Simulation summary

* Ta4WPd3Se (space group P4/nmm), compare: mixture: BEEF-vdW formation energy calculated with the BEEF-vdW functional -0.330 eV/atom, Bayesian error estimate for the energy of formation (BEEF-vdW) 0.052 eV/atom, spread in the energy relative to the mixture of competing phases 7 meV/atom, ensemble fraction with E < E(competing-phase mixture) 0.00 %
* rhombohedral Ni<sub>2</sub>O<sub>3</sub> (space group R-3c): r2SCAN+U average volume per atom 9.1 A^3/atom
* trigonal Sr<sub>3</sub>Mg<sub>2</sub>CdZn<sub>3</sub>Sb<sub>6</sub> (space group P31m): r2SCAN with the gap of HSE06, with independent particles extinction coefficient κ of the film at a wavelength of 365 nm 2.53, refractive index n of the film at 365 nm 3.98
* tetragonal Pd<sub>5</sub>GeSb (1 0 0) (space group P4/mmm): r2SCAN+rVV10 work function Φ 4.54 eV
* rhombohedral Nb<sub>4</sub>C<sub>3</sub>O<sub>2</sub> (space group R-3m): r2SCAN energy relative to the most stable decomposition products 83 meV/atom, electronic density of states at the Fermi level N(E<sub>F</sub>) 0.32 per eV per atom
* orthorhombic VO (space group Pmmn): r2SCAN+U bulk modulus K 180 GPa
* monoclinic AgAuSiSe<sub>3</sub> (space group Cc), temperature: 300: Boltzmann equation in r2SCAN+rVV10 average lattice thermal conductivity at 300 K from the Boltzmann transport equation with r2SCAN 0.68 W/m·K, lattice contribution to the thermal conductivity along the least conducting axis at 300 K, calculated by solving the BTE with the r²SCAN functional 0.44 W/m·K, κ<sub>ph</sub> anisotropy ratio (max/min, 300 K, r2SCAN-BTE) 2.12, average phonon broadening relative to mode frequency at 300 K from the BTE with the r2SCAN functional 4.58 %, Wigner coherence term as a fraction of the total lattice thermal conductivity at 300 K (r2SCAN, Boltzmann transport) 18.70 %
* orthorhombic Ba<sub>11</sub>InSb<sub>2</sub>As<sub>7</sub> (space group Iba2): r2SCAN+rVV10 density ρ 5.43 g/cm³, energy relative to the most stable decomposition products -5 meV/atom, atomization energy per atom 3.90 eV/atom
* Ca2In2O5 (space group Pnma): r2SCAN, at 300 K with vibrations vibrationally corrected r²SCAN volume at 300 K 14.36 A^3/atom
* Pt2Ga2O7 (space group C2/m), species: O2, start: crystal: r2SCAN first-stage gravimetric O<sub>2</sub> release capacity 3.3 %
* hexagonal ordered W<sub>0.5</sub>Mo<sub>0.5</sub>S<sub>2</sub> (10-12) (space group P-6m2): r2SCAN+rVV10 (remark: may be polar) E<sub>surf</sub> 1.47 J m⁻²
* hexagonal Mo<sub>2</sub>Re<sub>2</sub>CN (space group P-6m2): r2SCAN bulk modulus K 376 GPa
* orthorhombic Zr<sub>3</sub>SeS<sub>5</sub> (space group Pnma): a learned potential, harmonic, on a structure that the potential relaxed and DFT didn't wavenumber of the lowest-lying q = 0 optical phonon computed with an ML potential (negative for an unstable mode) 14 cm⁻¹, maximum phonon frequency at Γ from a machine-learned interatomic potential (no NAC) 417 cm⁻¹, minimum phonon frequency over cell-doubling q-points with a machine-learned interatomic potential (negative values denote imaginary frequencies) 8 cm⁻¹, frequency of the most unstable phonon mode with a machine-learned interatomic potential (negative, or 0 if all modes are stable) 0 cm⁻¹, MLIP maximum phonon frequency 418 cm⁻¹, average vibrational frequency calculated with a machine-learned force field 207 cm⁻¹
* KBiP2Se6 (space group P21): r2SCAN shear modulus of elasticity 8 GPa, tensile modulus 21 GPa
* rutile-type TeO<sub>2</sub>: r2SCAN density ρ 6.10 g/cm³, energy relative to the most stable decomposition products 338 meV/atom, atomization energy per atom 3.37 eV/atom, electronic density of states at the Fermi level N(E<sub>F</sub>) 0.03 per eV per atom; vs lab value: TeO2 (P41212): cohesive energy 3.57 eV per atom (heats of formation); TeO2 (phase not stated): density 5.91 g/cm³ (one of two forms listed, form not named)
* hexagonal NaAu<sub>2</sub>Tl (21-30) (space group P6<sub>3</sub>/mmc): r2SCAN E<sub>surf</sub> 0.44 J m⁻²
* ThCr2Si2-type RbCo<sub>2</sub>Se<sub>2</sub>: r2SCAN average volume per atom 22.0 A^3/atom
* hexagonal SrGaSn (space group P6<sub>3</sub>mc): LDA E<sub>f</sub> -0.59 eV/atom
* cubic MoF<sub>3</sub> (space group Pm-3m): HSE06 with independent particles, at long wavelengths long-wavelength birefringence in the independent-particle approximation with HSE06 bands 0.000, static refractive index (HSE06, independent-particle approximation) 1.53
* rhombohedral KErO<sub>2</sub> (space group R-3m): r2SCAN shear modulus of elasticity 59 GPa, tensile modulus 146 GPa
* rhombohedral NaTa<sub>3</sub>Ir<sub>3</sub>CuSnGeSb<sub>2</sub> (space group R3m): Boltzmann equation in the hybrid HSE06 ratio of coherences' conductivity κ<sub>C</sub> to total lattice thermal conductivity at 300 K (Boltzmann equation, HSE06) 10.44 %, mode-averaged phonon linewidth normalized by frequency at 300 K with the HSE06 hybrid functional 2.6 %
* monoclinic Fe<sub>2</sub>Ga<sub>3</sub>N<sub>5</sub> (space group C2): r2SCAN magnetic moment per atom 0.00 μB per atom
* BaCeP2 (space group R-3m), wavelength: 850, thickness: 1500, diameter: 20, bias: 2, gap: HSE06, bands: hse06: HSE06, with r2SCAN's spin-orbit correction calculated photodiode E<sub>g</sub> 0.97 eV
* tetragonal Nb<sub>4</sub>MoSiP<sub>2</sub> (space group I4/mcm): r2SCAN magnetic moment per atom 0.00 μB per atom
* SnWO4 (space group I41/a): HSE06 calculated bandgap energy 3.22 eV; vs lab value: SnWO4 (β, cubic, P213): band gap 2.6 eV
* hexagonal BaRh<sub>3</sub>Ga<sub>2</sub> (space group P6/mmm): r2SCAN density ρ 8.85 g/cm³, energy relative to the most stable decomposition products -46 meV/atom, atomization energy per atom 4.67 eV/atom, electronic density of states at the Fermi level N(E<sub>F</sub>) 0.39 per eV per atom
* Y3Ag2AuTe6 (space group P31m): HSE06 magnetic moment per atom 0.00 μB per atom
* orthorhombic InSbSe (space group Pnma), temperature: 600, bands: hse06, carriers: electrons, doping: 19: perturbation theory (r2SCAN) high-frequency dielectric constant ε<sub>∞</sub> used in the AMSET calculation 10.1
* rhombohedral NaC<sub>6</sub> (space group R-3m): r2SCAN E<sub>f</sub> 0.01 eV/atom
* tetragonal ordered In<sub>0.5</sub>Al<sub>0.5</sub>N (space group I-42d): DD-r2SCANH with spin-orbit coupling DD-r²SCANH direct–fundamental gap difference E<sub>g</sub>,dir − E<sub>g</sub> 0.00 eV
* TlI-type AgCl: HSE06 calculated E<sub>g</sub>^dir 3.52 eV; vs lab value: AgCl (phase not stated): smallest direct gap 5.46 eV (4.2 K, exciton peak plus binding energy, optical absorption)
* monoclinic NaLaTaVO<sub>6</sub> (space group Pc): r2SCAN+U density ρ 6.75 g/cm³, energy relative to the most stable decomposition products 15 meV/atom